First-principles data

formula & symmetry & functional & result \\
\hline
Ag3Sc & Pm-3m, #221 & r²SCAN & formation energy -0.06 eV per atom \\
Li2Mn2OSe2 & I4/mmm, #139 & r²SCAN+rVV10 & formation energy -1.39 eV per atom \\
Mn2RhSb3 & P6322, #182 & r²SCAN & theoretical band gap 0.00 eV \\
BaPdTe & P213, #198 & r²SCAN & formation energy -1.20 eV per atom \\